Calculated properties

We ran rev-vdW-DF2 on GeBr5Cl [P1] and found that its magnetic moment per atom is 0.0 μB per atom.